Ti5CuNi2 (space group I4/mmm) was studied in r2SCAN, where its density of states within about 0.4 eV of the Fermi level equals 1.459 states/eV per atom.
BaScRhO6 (space group P-31c) (under biaxial strain of -1% in the (0001) plane) was studied in PBEsol, where its density of states within about 0.4 eV of the Fermi level equals 0.740 states/eV per atom, its spin polarisation near the Fermi level equals 6.49 % and its largest spin moment on one atom equals 0.259 μB.
Within HSE06, Ti5Ni6Al (space group Immm) (at the lattice parameters of Ti5Ru6Al) is found to have a density of states within about 0.4 eV of the Fermi level of 0.522 states/eV per atom.
ordered Nb2MoSi1.5Ge0.5 (space group Imma) was studied in HSE06, where its density of states within about 0.4 eV of the Fermi level equals 0.477 states/eV per atom.
Ni6SiGe (space group R-3m) was studied in r2SCAN, where its density of states within about 0.4 eV of the Fermi level equals 0.627 states/eV per atom.
Within AM05, SrLaCu2Ga12 (space group I4/mmm) is found to have a density of states within about 0.4 eV of the Fermi level of 0.248 states/eV per atom.
Within LAK, NbCu3Al8 (space group C222) (12 GPa) is found to have a density of states within about 0.4 eV of the Fermi level of 0.283 states/eV per atom.
Within PBEsol, CoSe (space group Fm-3m) is found to have a density of states within about 0.4 eV of the Fermi level of 1.407 states/eV per atom and a highest zone-centre vibration of the computed cell of 191.9 cm⁻¹.
ordered TiP0.25Sb0.625As0.125 (space group Fmm2) was studied in HISS, where its density of states within about 0.4 eV of the Fermi level equals 0.466 states/eV per atom.
Within PBEsol, MgGeP2 (space group Amm2) is found to have a density of states within about 0.4 eV of the Fermi level of 0.209 states/eV per atom and an energy relative to the I-42d order of 121.6 meV/atom.
Within PBEsol, SrCaIrAuIn4 (space group P1) (under biaxial strain of +2% in the (001) plane) is found to have a density of states within about 0.4 eV of the Fermi level of 0.480 states/eV per atom, an energy relative to the unstrained cell of 5.249 meV/atom and a mean in-plane stress, positive in tension of 1.739 GPa.
Pt2Al (space group Pmma) (under biaxial strain of -1.5% in the (001) plane) was studied in TASK, where its density of states within about 0.4 eV of the Fermi level equals 0.208 states/eV per atom.
Within r2SCAN, CaCoRuGe2 (space group C2) (remark: doubtful: the average over energy may be far from the value at the Fermi level itself, and can even change the other way) is found to have a density of states within about 0.4 eV of the Fermi level of 0.525 states/eV per atom.
Within r2SCAN, Na6CuS4 (space group P6_3mc) is found to have a density of states within about 0.4 eV of the Fermi level of 0.358 states/eV per atom, a spin polarisation near the Fermi level of -51.27 % and a largest spin moment on one atom of 0.401 μB.
Within r2SCAN, Ta4FeP (space group P4/mcc) is found to have a density of states within about 0.4 eV of the Fermi level of 0.734 states/eV per atom.
PdPtNi2Si4 (space group P1) (P1 order with 67% unlike pairs) was studied in BEEF-vdW, where its density of states within about 0.4 eV of the Fermi level equals 0.311 states/eV per atom.